Calculated properties

Compound & Space group & System & Method & Result \\
\hline
trigonal Mg3Cd3S4Te2 & P3m1, #156 & Se_Te center (next to 1 Cd and 3 Mg), 1/8 substitution & RS-DDH & computed largest eigenvalue gap in the neighborhood of the Fermi level 1.197 eV; computed energy separation between the highest filled and lowest empty states 1.197 eV \\
Zr7TaC4 & P3m1 & - & r²SCAN & enthalpy of formation -0.7 eV per atom \\